Crystal & Space group & Functional & B$_{0}$ [GPa] \\
\hline
Co4Pt5Cu & P4/mmm & DFT-PBEsol & 246 \\